First-principles data

| Formula | Space group | Case | Method | Remark | Result |
|---|---|---|---|---|---|
| intermetallic MoSn₂ | No. 140 | - | r2SCAN | - | electronic DOS in a window of about ±0.4 eV centered on the Fermi energy 0.442 states/eV per atom |
| majindeite (Mg₂Mo₃O₈) | - | point defect In_Mg (6-fold site), on 1 of 4 sublattice sites | AM05 | doubtful: it includes the strain energy of another functional's geometry | energy of substitution 3.02 eV |
| Z phase (TaCrN) | - | - | MACE-MPA-0 (machine-learned potential) | - | K0 268 GPa |
| Sc₂SiTe | No. 166 | point defect As_Si, on 1 of 7 sublattice sites | HSE06 | - | energy of substitution -2.03 eV |
| intermetallic PdAg₁₅ | No. 187 | point defect Va_Ag⁰ (site 1 of 5), Ag-rich limit, 32-atom supercell | LDA | doubtful: it includes the strain energy of another functional's geometry | ΔEf 1.34 eV |
| Sr₃AsSb(100) surface | No. 59 | slab thickness = 7.1 Å | PBEsol | - | computed energy gap 0.15 eV |
| GaBP₂ | No. 65 | - | PBEsol | - | Voigt–Reuss–Hill shear modulus 65.24 GPa; Hill Young's modulus EH 162.5 GPa; highest Γ-point phonon frequency of the simulation cell 750.0 cm-1; E_mix (ref. GaP and BP, both P42/mnm) 138.5 meV/atom; Poisson's ratio νH in the Hill approximation 0.245; empirical-model Hv 9.852 GPa |
| strontium copper germanide (SrCu₃Ge₂) | No. 12 | - | PBEsol | - | θD^el 299.3 K |
| tantalum manganese silicide (TaMn₂Si) | No. 225 | - | PBEsol+DMFT | - | largest long-lived d-shell local moment in the paramagnetic state 0.392 Bohr magnetons; largest instantaneous d-electron local moment 1.846 Bohr magnetons; quasi-particle mass in units of the bare band mass 1.455 |
| BaSrNCl | No. 160 | - | r2SCAN | - | formation energy -1.64 eV per atom |
| magnesium platinum arsenide (MgPtAs) | No. 216 | (110) face, slab thickness = 10.7 Å | r2SCAN+SOC | - | vacuum work function 4.32 eV |
| MgPb₃TeS₂Se | No. 1 | - | MACE-MPA-0 (machine-learned potential) | - | formation energy -0.63 eV per atom |
| Mg3Ir2PdIn3 | P-62m | (10-10) surface, 19.9 Å film | HSE06 | doubtful: it includes the strain energy of another functional's geometry | surface energy 1.34 J/m^2 |
| LaOH | R-3m | neutral La vacancy, 24-atom cell, from the pure elements | PBEsol | - | ΔEf 10.22 eV |
| intermetallic CaRuGa₂ | No. 166 | point defect Va_Ru⁰, relative to the pure elements, supercell of 32 atoms | HSE06 | doubtful: it includes the strain energy of another functional's geometry | ΔEf 0.79 eV |
| TlCoBiCl6 | P312 | (11-20) surface, 6.7 Å film | PBEsol | - | magnetic moment 0.33 Bohr magnetons per atom |
| platinum telluride (Pt₂Te) | No. 12 | point defect Pb_Pt (8-fold site), on 1 of 24 sublattice sites | MGGAC | - | electronic DOS in a window of about ±0.4 eV centered on the Fermi energy 0.411 states/eV per atom |
| strontium gold tin sulfide (SrAu₂SnS₄) | No. 23 | - | vdW-DF2 | doubtful: it includes the strain energy of another functional's geometry | formation energy -0.81 eV per atom |
| ScTiNi | Pnma | (001) surface, 14.7 Å film | vdW-DF-cx | - | vacuum work function 3.09 eV |
| Cd₂Zn₂Se₃Te(112̄0) surface | No. 160 | slab thickness = 6.3 Å | HSE06 | - | VBM depth below vacuum 6.03 eV |
| intermetallic Ca₄Rh₂Zn₃(001) surface | No. 12 | slab thickness = 13.1 Å | SG4 | doubtful | electronic DOS in a window of about ±0.2 eV centered on the Fermi energy 0.639 states/eV per atom |
| Ta4IrC2 | Cmcm | neutral Ta vacancy (4-fold site), 42-atom cell, from the pure elements | PBEsol | - | ΔEf 5.11 eV |
| fergusonite-type YVO₄ | - | point defect W_Y, on 1 of 4 sublattice sites | HSE06 | - | computed HOMO-LUMO energy gap ΔEHL 0.565 eV; cell spin magnetic moment 3 Bohr magnetons; max. atomic spin moment ms 0.997 Bohr magnetons |
| Nb4O5 | P42/nmc | Cu substituting for Nb, 1 in 16 | HSE06 | doubtful: it includes the strain energy of another functional's geometry | energy of substitution 3.61 eV |